DFT results

[PBEsol] HfGeTe, (100) surface slab, thickness of about 10 Å, with substitution of the outermost Ge by Pb: density of states within about 0.2 eV of the Fermi level = 0.348 states/eV per atom
[PBEsol] CaLaPd4Ge2(11-20) surface in P-6m2, film thickness 6.5 Å: density of states within about 0.2 eV of the Fermi level = 0.517 states/eV per atom
[PBEsol] Ir2PdGa3(101) surface in P4/mmm, film thickness 11.2 Å: density of states within about 0.2 eV of the Fermi level = 0.396 states/eV per atom
[HSE06] CaPt4Ge2(001) surface in P42/mnm, film thickness 9.8 Å (remark: doubtful): density of states within about 0.2 eV of the Fermi level = 0.323 states/eV per atom
[r2SCAN] MgScNiCu(110) surface in F-43m, film thickness 8.8 Å: density of states within about 0.2 eV of the Fermi level = 0.646 states/eV per atom
[r²SCAN+D3(BJ)] TiMoSe4 in Cm, sheet, 4 layers: density of states within about 0.2 eV of the Fermi level = 0.527 states/eV per atom
[MS-B86bl] Ti2Ru3Ga in P-3m1, (10-10) surface, 3.7 Å film (remark: doubtful): density of states within about 0.2 eV of the Fermi level = 1.099 states/eV per atom
[r2SCAN] CaRhGa3(100) surface in I4mm, film thickness 6.3 Å: density of states within about 0.2 eV of the Fermi level = 0.615 states/eV per atom
[PBEsol] In3Al2P5 in C2/m: density of states within about 0.2 eV of the Fermi level = 0.437 states/eV per atom, shear modulus (Hill average) = 37.69 GPa, Young's modulus (Hill average) = 99.47 GPa, Poisson's ratio (Hill average) = 0.319, longitudinal speed of sound in a polycrystal = 5.357 km/s, transverse speed of sound in a polycrystal = 2.760 km/s
[HSE06] MnFeAl2, (110) surface slab, ≈8-Å-thick layer: density of states within about 0.2 eV of the Fermi level = 0.296 states/eV per atom, spin polarisation near the Fermi level = -10.81 %, largest spin moment on one atom = 3.810 μB
[r2SCAN] Sr3MnN3(0001) surface in P63/m, film thickness 7.8 Å: density of states within about 0.2 eV of the Fermi level = 0.321 states/eV per atom, spin polarisation near the Fermi level = 71.94 %, largest spin moment on one atom = 1.764 μB
[PBEsol] Ba6PdAg5(100) surface in Cmmm, film thickness 8.4 Å: density of states within about 0.2 eV of the Fermi level = 0.845 states/eV per atom